Simulation summary

Task: estimate the PET-MAD-S 1.6 (machine-learned potential) result for ordered CdS$_{0.5}$Te$_{0.5}$ (#123).
Answer: energy of formation -0.49 eV per atom

Task: estimate the PET-MAD-S 1.6 (machine-learned potential) result for GaAl$_{5}$N$_{6}$ (#156).
Answer: energy of formation -1.48 eV per atom

Task: estimate the PBEsol result for TiNi$_{2}$Sb (#194).
Answer: energy of formation -0.47 eV per atom

Q: What does PBEsol give for Pb2GaNbO6 (P4/mmm)?
A: The energy of formation is -1.93 eV per atom.

Task: estimate the r2SCAN result for MgCd$_{2}$ZnO$_{4}$ (#156) (remark: doubtful: it includes the strain energy of another functional's geometry).
Answer: energy of formation -1.65 eV per atom

Task: estimate the PET-OMAD-S (machine-learned potential) result for InAlPAs (#160).
Answer: energy of formation -0.33 eV per atom

Task: estimate the PBEsol result for Ti2GaAl (Cmmm) (remark: doubtful: it includes the strain energy of another functional's geometry).
Answer: energy of formation -0.46 eV per atom

Task: estimate the r2SCAN result for zirconium cobalt hydride (ZrCoH$_{3}$) (#63) (spins ferromagnetic) (remark: doubtful).
Answer: energy of formation -0.44 eV per atom

Q: What does PET-OMat-S (machine-learned potential) give for Fe$_{9}$PtPd$_{2}$ (#65)?
A: The energy of formation is 0.02 eV per atom.

Task: estimate the MACE-MPA-0+D3(BJ) (machine-learned potential) result for PbAl$_{2}$ZrO$_{6}$ (#155).
Answer: energy of formation -2.76 eV per atom

Q: What does SevenNet-0 (machine-learned potential) give for In2GaAs3 (I-4m2)?
A: The energy of formation is -0.26 eV per atom.

Task: estimate the PBEsol result for zirconium orthosilicate (ZrSiO$_{4}$) (#11).
Answer: energy of formation -3.07 eV per atom
Measurements on ZrSiO4 (phase not stated) find a formation enthalpy of -2033.4 kJ/mol (298 K).